Computed values

Q: What does rev-vdW-DF2 give for cleavage of WBr₅* into WBr₄* + Br* on a tetragonal WSi₂(112) slab terminated by Si and pre-covered by 3.2 N(CH₃)₂ per nm² (1.24 nm² cell) (remark: the barrier may be too high, as the path starts above the reactants' lowest state; the surface itself rearranges; the layer rearranges into a higher form than its reference, and a lower one may exist)?
A: The W–Br distance in the transition state, breaking bond is 3.33 Å, the magnitude of the imaginary frequency at the transition state in the rigid-slab approximation is 34 cm-1, the net adsorbate charge at the transition state from Bader analysis is -1.46 e and the E_ZPE(TS) − E_ZPE(IS) is -0.01 eV.

Task: estimate the r²SCAN+rVV10 result for a free-standing Hf₀.₅Zr₀.₅O₂ slab (parent phase: tetragonal P42/nmc, orientation: (101), cation layers: 6) (indexed on a 3.6 × 3.6 × 5.2 Å cell, Hf and Zr in alternate planes, bare, doped with 2 Lu for Hf and 1 O vacancy per 45 Å² cell, dopants in the outermost cation layer) (remark: not checked against measurements; the doped film is only metastable).
Answer: mean Δ bond vector, doped vs undoped, in cation layer 1 from the dopant-side face 0.46 Å, mean Δ bond vector, doped vs undoped, in cation layer 2 from the dopant-side face 0.25 Å, mean Δ bond vector, doped vs undoped, in cation layer 3 from the dopant-side face 0.08 Å, mean Δ bond vector, doped vs undoped, in cation layer 4 from the dopant-side face 0.02 Å, mean Δ bond vector, doped vs undoped, in cation layer 5 from the dopant-side face 0.01 Å and mean Δ bond vector, doped vs undoped, in cation layer 6 from the dopant-side face 0.01 Å